DFT results

W₅Nb (Cmmm) by MACE-MPA-0 (machine-learned potential) → lowest Γ-point phonon frequency excluding acoustic modes (imaginary reported as negative) 58.84 cm⁻¹